Simulation summary

r²SCAN gives Be₃ZnS₂Te₂ (space group R3m) (remark: without LO-TO splitting) a highest zone-center phonon of 598 cm-1.

GGA-PBE predicts that NbVO₅ (space group Pmn2₁) (remark: without LO-TO splitting) has a highest zone-center phonon of 974 cm-1.

DFT-LDA predicts that BiSbSTe2 (space group R3m) (remark: without LO-TO splitting) has a highest zone-center phonon of 204 cm-1.

PET-OMAD-S (machine-learned potential) gives CuSn₄AuBi₄ (space group C2) (remark: without LO-TO splitting) a highest zone-center phonon of 137 cm-1.

GGA-PBE predicts that ordered PbS₀.₄Se₀.₆ (space group C2/m) (remark: without LO-TO splitting) has a highest zone-center phonon of 190 cm-1.

PET-OMat-S (machine-learned potential) gives TiVSi₄ (space group F222) (remark: without LO-TO splitting) a highest zone-center phonon of 455 cm-1.

EAM (force field) gives CoPtNi (space group P2/m) (remark: without LO-TO splitting) a highest zone-center phonon of 279 cm-1.

PET-MAD-S 1.6+D3(BJ) (machine-learned potential) gives Al2CS (space group P3m1) (remark: without LO-TO splitting) a highest zone-center phonon of 749 cm-1.